Calculated properties

r2SCAN meta-GGA predicts that NbO6Sr2Zr [P21/c] has a D_calc of 5.60 g/cm³, an energy relative to competing phases of 30 meV/atom, a cohesive energy per atom of 6.59 eV/atom and an electronic DOS g(EF) of 0.25 per eV per atom.